Calculated properties

Hf<sub>3</sub>MgN(110) in Cmcm, orthorhombic, 9.4 Å thick film by BEEF-vdW → work function φ 3.50 eV
AlScGe(100) in P4/nmm, tetragonal, 3.9 Å thick film by HSE → work function φ 4.00 eV
InAuPdY(110) in F-43m, cubic, 4.8 Å thick film by r²SCAN+SOC → work function φ 3.62 eV
NbCoGe<sub>2</sub>(100) in P4/nmm, tetragonal, 12.9 Å thick film by HSE → work function φ 4.45 eV
Cr<sub>4</sub>Mo<sub>3</sub>(110) in I4/mmm, tetragonal, 8.4 Å thick film by LDA → work function φ 4.57 eV
PtPd<sub>2</sub>Ge<sub>2</sub>(100) in Cmc2<sub>1</sub>, orthorhombic, 5.7 Å thick film by HSEsol → work function φ 4.88 eV
SrPd2Ge2 in I4/mmm, (100) surface, 4.4 Å film by optB88-vdW → work function φ 3.81 eV
YPd2ZnGa2 in P-3m1, (11-20) surface, 8.5 Å film by HSE → work function φ 4.26 eV
PtTaSe<sub>5</sub> in Cmcm, orthorhombic, nanosheet, 2-layer slab by HSE06+D3(BJ) (remark: doubtful) → work function φ 5.67 eV
Cu<sub>3</sub>TiHf(100) in P4/nmm, tetragonal, 4.8 Å thick film by GGA-PBEsol → work function φ 4.07 eV
Al<sub>2</sub>Co<sub>3</sub>Mo(110) in P4/mmm, tetragonal, 7.7 Å thick film by r²SCAN-L → work function φ 4.68 eV
TiPt8, (100) film, about 8 Å thick, with Rh for the outermost Pt by r²SCAN → work function φ 4.38 eV
Au<sub>3</sub>RhHf<sub>2</sub>(110) in P4mm, tetragonal, 4.9 Å thick film by r²SCAN+SOC → work function φ 4.46 eV
Ga<sub>2</sub>Au<sub>2</sub>ScY, film with its surfaces parallel to the (11-20) planes, ~9 Å thick, outermost Au replaced by Cu by HSE → work function φ 4.12 eV
Al<sub>2</sub>CuNi(110) in Fm-3m, cubic, 10.3 Å thick film by GGA-PBEsol → work function φ 4.73 eV
Ir<sub>2</sub>Ta, film with its surfaces parallel to the (010) planes, ~12 Å thick, outermost Ir replaced by Co by GGA-PBEsol → work function φ 4.58 eV